{"compound": "monoclinic Rb2AsHCl6", "space_group": "Cm", "method": "HSE06", "computed smallest direct gap [eV]": 4.44, "computed E_gap with SO coupling [eV]": 4.13}
{"compound": "rhombohedral silver neptunium chloride (Ag6NpCl12)", "space_group": "R-3", "method": "r2SCAN+U", "zz component of the Ag electric-field-gradient tensor in its principal axis system [×10²¹ V/m²]": 3.37, "electric field gradient asymmetry η at the silver nucleus": 0.46}
{"compound": "tetragonal intermetallic Y5Al2Sn", "space_group": "I4/mcm", "method": "r2SCAN", "enthalpy of formation [eV/atom]": -0.54}
{"compound": "orthorhombic Mn(BF4)2", "space_group": "Pnma", "method": "r2SCAN+U", "conduction-band effective mass [mₑ]": 40.00}
{"compound": "alpha-Tl2TeO3", "space_group": "Pban", "method": "r2SCAN+rVV10", "⟨V_Bader⟩(Tl) [Å3]": 27.3, "⟨V_Bader⟩(Te) [Å3]": 18.8, "⟨V_Bader⟩(O) [Å3]": 14.7}
{"compound": "Pd2IrSe6", "space_group": "C2/m", "method": "r2SCAN+rVV10", "stiffness matrix element C44 [GPa]": 50.6, "stiffness matrix element C55 [GPa]": 38.1, "stiffness matrix element C66 [GPa]": 20.6, "stiffness matrix element C15 [GPa]": 19.8, "stiffness matrix element C25 [GPa]": 7.2, "stiffness matrix element C35 [GPa]": 25.2}
{"compound": "orthorhombic intermetallic Mg3Pd4In4", "space_group": "Immm", "method": "r2SCAN", "interband part of Im ε(ω) at a photon energy of 0.5 eV": 88, "interband part of Im ε(ω) at a photon energy of 0.75 eV": 63, "interband part of Im ε(ω) at a photon energy of 1 eV": 49, "interband part of Im ε(ω) at a photon energy of 1.25 eV": 29, "interband part of Im ε(ω) at a photon energy of 1.5 eV": 24, "interband part of Im ε(ω) at a photon energy of 2 eV": 15}
{"compound": "cubic intermetallic ScPdZn3", "space_group": "Pm-3m", "method": "r2SCAN", "real part of the relative permittivity at 633 nm": -9.4, "imaginary dielectric function ε2(633 nm)": 10}
{"compound": "Rh6GeB3", "space_group": "P21/m", "method": "r2SCAN", "volume per atom [Å^3/atom]": 12.2}
{"compound": "cubic intermetallic Nd3Tl", "space_group": "Pm-3m", "method": "r2SCAN", "enthalpy of formation [eV/atom]": -0.29}
{"compound": "monoclinic C11H4O3S2", "space_group": "P2_1", "method": "HSE06", "computed bandgap energy [eV]": 1.78}
{"compound": "monoclinic barium yttrium silver oxide (BaYAgO3)", "space_group": "P2_1/m", "method": "r2SCAN", "zz component of the Y electric-field-gradient tensor in its principal axis system [×10²¹ V/m²]": 8.79, "electric field gradient asymmetry η at the yttrium nucleus": 0.01}
{"compound": "monoclinic cesium lanthanum actinium oxide (Cs3LaAc2O6)", "space_group": "C2/m", "method": "r2SCAN", "effective mass of holes at 9° to the a-axis [mₑ]": 1.1, "mh* (∥ b) [mₑ]": 1.1, "m* of holes at 9° from the normal to (001) [mₑ]": 1.5}
{"compound": "triclinic silver mercury tin bromide (Ag2HgSn2Br6)", "space_group": "P-1", "method": "r2SCAN+rVV10", "computed bandgap energy [eV]": 1.59}
{"compound": "NdNiC2", "space_group": "Amm2", "method": "r2SCAN", "CIELAB lightness": 67, "color coordinate a*": 2, "CIE 1976 b* coordinate": 1, "chroma in the CIE L*a*b* colour space": 3}
{"compound": "Ca4PtAu", "space_group": "C2/c", "method": "r2SCAN", "interband part of Im ε(ω) at a photon energy of 3 eV": 2.5, "interband part of Im ε(ω) at a photon energy of 5 eV": 4.1}